Calculated properties

Y2Ru4BCP2 (C2/m) by DFT (LDA) (remark: doubtful: it includes the strain energy of another functional's geometry) => energy of mixing from YRu2CP and YRu2BP in the Cmcm structure -0.827 meV/atom